Computed values

a constant relaxation time in r²SCAN with spin-orbit coupling gives MgInAsTe [P3m1] (temperature: 300, doping: 19) a thermopower at n = 10¹⁹ cm⁻³ and T = 300 K within the constant scattering time approximation of -57 μV K⁻¹ and a thermoelectric power from the band structure alone for 10¹⁹ holes/cm³ at 300 K of 229 μV K⁻¹.